DFT results

compound  symmetry  method  remark  result
K2Se2  P-62m  r2SCAN+rVV10 and r2SCAN  signs depend on the cell's orientation  piezoelectric charge constant (d$_{11}$) -1.9 pC/N
BaMg$_{5}$As$_{4}$  No. 164  DFT (r2SCAN)  without LO-TO splitting  highest phonon wavenumber at q = 0 (without LO–TO splitting) 291 1/cm
NaYO2  C2/c  DFT (r2SCAN)  without LO-TO splitting  highest phonon wavenumber at q = 0 (without LO–TO splitting) 555 1/cm
CrP$_{2}$O$_{7}$  No. 4  r2SCAN+U and HSE06  signs depend on the cell's orientation  piezoelectric charge constant (d$_{34}$) 4.0 pC/N; piezoelectric charge constant (d$_{36}$) 1.3 pC/N
rubidium hexafluoroantimonate (RbSbF$_{6}$)  No. 148  DFT (r2SCAN)  -  static k value 4.9
KBeP3O9  P212121  DFT (r2SCAN)  -  K RMS displacement per axis at 298 K 0.149 angstrom; Be RMS displacement per axis at 298 K 0.093 angstrom; P RMS displacement per axis at 298 K 0.087 angstrom; O RMS displacement per axis at 298 K 0.116 angstrom
MgMo$_{2}$O$_{2}$(PO$_{4}$)$_{2}$  No. 2  r2SCAN+U  -  P a-axis RMS displacement at 298 K 0.058 angstrom; b-axis RMS displacement of P at 298 K 0.062 angstrom; root mean square atomic displacement (P, ∥ c, 298 K) 0.062 angstrom; O a-axis RMS displacement at 298 K 0.086 angstrom; b-axis RMS displacement of O at 298 K 0.084 angstrom; root mean square atomic displacement (O, ∥ c, 298 K) 0.086 angstrom
CrSnO$_{2}$  No. 194  r2SCAN+U  -  Cr phonon band center 307 1/cm; Sn phonon band center 113 1/cm; O phonon band center 434 1/cm